Ga₃PdMg (P2₁/c)
functional: DFT (r2SCAN)
avg. Bader charge (Mg): 1.55 e
avg. Bader charge (Pd): -1.09 e
avg. Bader charge (Ga): -0.15 e

VMgCsCl₆ (C2)
functional: r²SCAN+U+rVV10
avg. Bader charge (Cs): 0.90 e
avg. Bader charge (Mg): 1.74 e
avg. Bader charge (V): 1.80 e
avg. Bader charge (Cl): -0.74 e

C₃₂H₃₀Cl₂N₆Pd (C2)
functional: r²SCAN+rVV10
avg. Bader charge (N): -0.56 e
avg. Bader charge (H): 0.07 e
avg. Bader charge (Pd): 0.54 e
avg. Bader charge (C): 0.06 e
avg. Bader charge (Cl): -0.65 e

ZnCa₂Ge₃ (Pmm2)
functional: DFT (r2SCAN)
avg. Bader charge (Ca): 1.39 e
avg. Bader charge (Zn): -0.22 e
avg. Bader charge (Ge): -0.85 e